Simulation summary

formula; symmetry; system; functional; remark; isotropic HFCC of ²⁹Si [MHz]; ²⁹Si dipolar hyperfine coupling T (A∥ = a_iso + 2T) [MHz]
4H-SiC; P63mc; Be on Si's site next to interstitial O, 4H polytype, charge -1, spin 1/2, on the quasi-cubic site of Si, about Cs symmetry, nucleus: Si with 1 O at 1.67 Å and 3 C at 1.83 to 1.87 Å, 2.49 Å from the atom with the most spin; r2SCAN on HSE06 geometries; the isotropic part lacks core polarization; -51.3; -2.24
α-quartz SiO2; P3221; Sn substitutional on Si adjacent to a Zr substitutional on Si (Sn_Si–Zr_Si), charge +1, spin 1/2, about C1 symmetry, nucleus: Si with 4 O at 1.59 to 1.63 Å, 3.71 Å from the atom with the most spin; PBEsol on HSE06 geometries; the isotropic part lacks core polarization; 3.87; -0.43
diamond cubic Si; Fd-3m; Au at a substitutional site adjacent to Sb at a substitutional site (Au_Si–Sb_Si), charge -1, spin 1/2, about Cs symmetry, nucleus: Si with 4 Si at 2.36 to 2.37 Å, 5.89 Å from the atom with the most spin, mean of 2 alike; HSE06; the isotropic part lacks core polarization; -32.6; -4.27
zinc-blende SiGe; F-43m; Ga on Si's site next to Ga on Si's site, an ordered alloy, charge -1, spin 1/2, about C2v symmetry, nucleus: Si with 4 Ge at 2.39 to 2.41 Å, 6.1 Å from the atom with the most spin, mean of 4 alike; HSE06; "the cell is far too small for this state; the isotropic part lacks core polarization"; -1.12; -1.59
zircon-type HfSiO4; -; N substitutional on O adjacent to a N substitutional on O (N_O–N_O), charge +1, spin 1/2, about C1 symmetry, nucleus: Si with 3 O at 1.62 Å and 1 N at 1.76 Å, 2.56 Å from the atom with the most spin; PBEsol on HSE06 geometries; "a lower, rearranged state exists; the isotropic part lacks core polarization"; -57.6; -6.18
β-Si3N4; P63/m; C on Si's site next to Hf on Si's site, charge -3, spin 1/2, about C1 symmetry, nucleus: Si with 4 N at 1.69 to 1.75 Å, 4.06 Å from the atom with the most spin; r2SCAN on HSE06 geometries; the isotropic part lacks core polarization; -22.2; -1.36
sinoite (Si2N2O); -; Cr substitutional on Si (Cr_Si), charge -2, spin 2, about C1 symmetry, nucleus: Si with 1 O at 1.65 Å and 3 N at 1.65 to 1.76 Å, 3.22 Å from the atom with the most spin; PBEsol on HSE06 geometries; the isotropic part lacks core polarization; -8.62; -0.51